Simulation summary

formula; space group; system; functional; remark; result
HZO; Pc; Sr incorporated on the Hf sublattice next to an O monovacancy, polar orthorhombic phase, Hf and Zr in alternate (001) planes, charge +1, spin 1/2, on the O site with 2 Hf and 1 Zr at a mean 2.11 Å, about C1 symmetry, nucleus: Zr with 7 O at 2.06 to 2.29 Å, 2.09 Å from the atom with the most spin; PBEsol on HSE06 geometries; this charge is never the stable one; "e²qQ/h (⁹¹Zr) 28.6 MHz; Voronoi spin population of the atom -0.010 electrons"
amorphous 1:3:2 indium-gallium-zinc oxide; -; "Zn atom (bonded to 5 O; 3.46 Å from the defect) at interstitial H (charge -1; as H on metal; nearest metals Ga at 1.6 Å, Zn at 2.3 Å, Zn at 2.4 Å, Ga at 2.7 Å and Zn at 3.1 Å)"; LAK on r2SCAN geometries; "such values missed their lab check; a learned potential made the glass; usually not the lowest form at this charge"; QCC C_Q for Zn-67 -19.1 MHz
Rh; Fm-3m; cleavage through a sheet of interstitial H in the (111) plane, 15.99 H per nm² or 1 per primitive cell of the plane, neutral cell, cut between atomic planes 2.19 Å apart, with H on the relaxed surface after cleaving; r2SCAN; -; "Bader charge on H -0.14 e; shortest H-Rh interatomic distance 1.83 Å; height h_H above the highest host surface atom 0.97 Å"
formation of AlH3* and N(CH3)3* from AlH3(N(CH3)3)* on the NiAl(100) surface terminated by Al atoms; -; -; RPBE//rev-vdW-DF2; this method puts whole depositions too far uphill; ΔrE for separately adsorbed species 0.30 eV
CaF2; Fm-3m; vacancy of Ca next to interstitial F, in its lowest form at each charge; r2SCAN; not checked against measurements; "V_rel (q = -1, EF = VBM) 13.9 Å3; V_rel (q = -1, EF = CBM) 3.1 Å3; linear strain dependence of the formation energy under in-plane biaxial tension on (001), defect charge -1, Fermi level pinned at the valence band edge -111 meV/%; dE_f/dε for uniaxial stress ∥ [110] (ε > 0 in tension, q = -1, EF = E_VBM, min. over orientations) -47 meV/%; upper limit over orientations of the formation energy vs. tensile strain slope, uniaxial stress along [110], charge -1, Fermi energy at the valence band edge -12 meV/%"
fully Cl-covered Si(111) (one terminal Cl per top Si); -; "O atom (in H2O, which has no bond to the surface; bonded to 2 H) of reacted H2O2 (split into H2O (with no bond to the surface) and O (on Si)), coverage = 0.87/nm2"; HSE06 ΔSCF on r2SCAN+rVV10 geometries; other products may be lower; O 1s core ionization energy (relative to the vacuum level of the surface with no adsorbate, calibrated using one experimental peak) 537.96 eV
ferroelectric t-PbZr0.5Ti0.5O3(001) (P4mm) between (001)-oriented vanadium plates with no voltage across them; -; 17 cation planes thick, ending in PbO, ordered alloy, bcc V strained to fit the film, single domain, planes counted from the interface that the polarization points away from; r2SCAN+rVV10; "not checked against measurements; the electrode is strained by up to 5.3%; an interface reacted"; "layer-averaged cation Bader charge (cation layer 13) 1.40 e; layer-averaged cation Bader charge (cation layer 14) 2.46 e; layer-averaged cation Bader charge (cation layer 15) 1.39 e; layer-averaged cation Bader charge (cation layer 16) 2.45 e; layer-averaged cation Bader charge (cation layer 17) 0.52 e"
bare Ge(100), with buckled dimers (p(2×2)); -; Si atom (bonded to O and 3 C) of intact adsorbed SiMe3(OMe), coverage 0.78 per nm²; r2SCAN ΔSCF on r2SCAN+rVV10 geometries; not checked against measurements; "core-level Si 2p3/2 binding-energy shift (relative to Si bonded to O and 3 C in gaseous SiMe3(OMe)) 0.22 eV; initial-state part of the Si 2p3/2 shift (relative to Si bonded to O and 3 C in gaseous SiMe3(OMe)) 1.66 eV; final-state (screening) part of the Si 2p3/2 shift (relative to Si bonded to O and 3 C in gaseous SiMe3(OMe)) -1.44 eV"